DFT results

Task: estimate the DFT-LDA result for rhombohedral Sb3 Se4 (space group R-3m).
Answer: D(E) averaged from about 0.2 eV below to about 0.2 eV above E_F 0.441 states/eV per atom

Q: What does r2SCAN meta-GGA give for orthorhombic As1 In4 N1 P2 (space group Pmm2)?
A: The D(E) averaged from about 0.2 eV below to about 0.2 eV above E_F is 0.020 states/eV per atom.

In the lab, unstrained Cu1 Ti1 (amorphous) shows a Young's modulus of 100 GPa.
Q: What does r2SCAN meta-GGA give for cubic Cu1 Ti1 (space group Pm-3m) (keeping the CuHf lattice)?
A: The D(E) averaged from about 0.2 eV below to about 0.2 eV above E_F is 0.653 states/eV per atom, the average Fermi velocity is 3.526 10⁵ m/s, the electron spin polarization in an energy window around E_F is -5.26 %, the Voigt–Reuss–Hill shear modulus is 31.13 GPa, the Young's modulus (Voigt–Reuss–Hill average) is 81.09 GPa and the elastic stiffness coefficient c11 is 90.25 GPa.

Q: What does r2SCAN meta-GGA give for tetragonal Hf1 Ni2 Si2 (space group I4/mmm) (uniaxial ε_[100] = +1.5%, ε_⊥ = 0)?
A: The D(E) averaged from about 0.2 eV below to about 0.2 eV above E_F is 0.481 states/eV per atom, the strain energy E_s is 2.371 meV per atom and the uniaxial stress σ (positive in tension) is 4.015 GPa.

Q: What does OFR2 give for rhombohedral Ca2 Mg1 O6 Rh1 (space group R-3) (remark: not the ground state)?
A: The D(E) averaged from about 0.2 eV below to about 0.2 eV above E_F is 0.282 states/eV per atom, the electron spin polarization in an energy window around E_F is 13.34 % and the maximum site-projected spin moment is 1.283 μ_B.

Task: estimate the DFT-LDA result for tetragonal Ba1 F1 Ga1 Si1 (space group P4/nmm).
Answer: D(E) averaged from about 0.2 eV below to about 0.2 eV above E_F 0.146 states/eV per atom

Task: estimate the GGA-PBEsol result for orthorhombic Ba2 Bi2 Ga1 (space group Cmc2_1).
Answer: D(E) averaged from about 0.2 eV below to about 0.2 eV above E_F 0.381 states/eV per atom

Q: What does r2SCAN meta-GGA give for tetragonal Ge2 Ru1 (space group P4/mmm)?
A: The D(E) averaged from about 0.2 eV below to about 0.2 eV above E_F is 0.220 states/eV per atom, the average Fermi velocity is 3.273 10⁵ m/s, the Voigt–Reuss–Hill shear modulus is 75.91 GPa, the Young's modulus (Voigt–Reuss–Hill average) is 194.0 GPa, the elastic stiffness coefficient c11 is 273.1 GPa and the elastic stiffness coefficient c12 is 71.15 GPa.

Q: What does WC give for hexagonal Au1 Cu7 (space group P-6m2)?
A: The D(E) averaged from about 0.2 eV below to about 0.2 eV above E_F is 0.345 states/eV per atom.

Q: What does GGA-PBEsol give for monoclinic Co5 Mo1 Ta1 W1 (space group Cm) (keeping the WTaMoRu5 lattice)?
A: The D(E) averaged from about 0.2 eV below to about 0.2 eV above E_F is 1.223 states/eV per atom, the electron spin polarization in an energy window around E_F is 6.96 % and the maximum site-projected spin moment is 0.460 μ_B.

Task: estimate the MS-PBEl result for tetragonal Cr1 Fe1 P2 Sr1 (space group I-4m2).
Answer: D(E) averaged from about 0.2 eV below to about 0.2 eV above E_F 0.474 states/eV per atom, electron spin polarization in an energy window around E_F -8.57 % and maximum site-projected spin moment 2.217 μ_B

Task: estimate the r2SCAN meta-GGA result for rhombohedral S2 Sc3 (space group R-3m) ((10-10) in-plane biaxial strain of -3%) (remark: doubtful: the average over energy may be far from the value at the Fermi level itself, and can even change the other way).
Answer: D(E) averaged from about 0.2 eV below to about 0.2 eV above E_F 0.842 states/eV per atom

Q: What does WC give for Fe3Pt2Ni5 (space group P4/mmm)?
A: The D(E) averaged from about 0.2 eV below to about 0.2 eV above E_F is 1.058 states/eV per atom, the electron spin polarization in an energy window around E_F is -53.29 % and the maximum site-projected spin moment is 2.788 μ_B.

Task: estimate the r2SCAN meta-GGA result for tetragonal Mo1 N1 Ta1 (space group P4/nmm) (-2% uniaxial strain parallel to [001]).
Answer: D(E) averaged from about 0.2 eV below to about 0.2 eV above E_F 0.272 states/eV per atom, strain energy E_s 7.446 meV per atom and uniaxial stress σ (positive in tension) -9.730 GPa

Q: What does GGA-PBEsol give for orthorhombic As4 La1 Lu3 (space group Cmmm)?
A: The D(E) averaged from about 0.2 eV below to about 0.2 eV above E_F is 0.123 states/eV per atom.

Q: What does r2SCAN meta-GGA give for trigonal C4 Si1 Ta1 Ti2 (space group P3m1)?
A: The D(E) averaged from about 0.2 eV below to about 0.2 eV above E_F is 0.270 states/eV per atom.

Q: What does GGA-PBEsol give for TiPd3 (space group Pmmn) (+1.5% biaxial strain in the (001) plane) (remark: doubtful: the average over energy may be far from the value at the Fermi level itself, and can even change the other way)?
A: The D(E) averaged from about 0.2 eV below to about 0.2 eV above E_F is 0.497 states/eV per atom.

Q: What does MS2 give for tetragonal Ba1 O6 Pb1 Ta2 (space group P4/mmm) ((001) in-plane biaxial strain of -2%)?
A: The D(E) averaged from about 0.2 eV below to about 0.2 eV above E_F is 0.321 states/eV per atom.

Experiment gives As1 Se1 U1 (P4/nmm) an ordered moment of 1.5 μB (ZrSiS type, for U).
Q: What does PBEsol+SOC give for tetragonal As1 Se1 U1 (space group P4/nmm)?
A: The D(E) averaged from about 0.2 eV below to about 0.2 eV above E_F is 1.480 states/eV per atom, the maximum site-projected spin moment is 1.645 μ_B and the max. abs. orbital moment on a single atom is 2.182 μ_B.

Q: What does GGA-PBEsol give for tetragonal Ni3 Pt3 Si2 V1 (space group I-4m2) (external pressure of 6 GPa)?
A: The D(E) averaged from about 0.2 eV below to about 0.2 eV above E_F is 0.467 states/eV per atom.

Q: What does LAK give for cubic Co5 Hf1 (space group F-43m)?
A: The D(E) averaged from about 0.2 eV below to about 0.2 eV above E_F is 0.966 states/eV per atom, the electron spin polarization in an energy window around E_F is -53.30 % and the maximum site-projected spin moment is 1.980 μ_B.

Q: What does r2SCAN meta-GGA give for Fe3CoPt2 (space group C2/m)?
A: The D(E) averaged from about 0.2 eV below to about 0.2 eV above E_F is 0.759 states/eV per atom, the electron spin polarization in an energy window around E_F is -71.41 %, the Voigt–Reuss–Hill shear modulus is 58.26 GPa, the Young's modulus (Voigt–Reuss–Hill average) is 159.3 GPa, the maximum site-projected spin moment is 3.241 μ_B and the isotropic Poisson ratio (VRH) is 0.367.

Task: estimate the AM05 result for cubic Ir1 Rh1 W6 (space group Pm-3).
Answer: D(E) averaged from about 0.2 eV below to about 0.2 eV above E_F 0.987 states/eV per atom

Task: estimate the r2SCAN+rVV10 result for TiPtCo2 (space group P21/m).
Answer: D(E) averaged from about 0.2 eV below to about 0.2 eV above E_F 0.656 states/eV per atom, electron spin polarization in an energy window around E_F -28.81 % and maximum site-projected spin moment 1.740 μ_B